First-principles data

[hybrid DFT (HSE06)] HfZrO4 (P-1, No. 2), Re_Zr center, an ordered alloy: nearest-neighbour Re–O distance, charge state 0 = 1.96 Å, distance of the Re atom from the lattice site, charge 0 = 0.24 Å, nearest-neighbour Re–O distance, charge state -1 = 2.00 Å, distance of the Re atom from the lattice site, charge -1 = 0.36 Å, nearest-neighbour Re–O distance, charge state -2 = 2.01 Å, distance of the Re atom from the lattice site, charge -2 = 0.42 Å